With PET-OMAD-S (machine-learned potential), we obtain for NbWO5 (I4mm, #107) a volume of 18.3 Å³ per atom.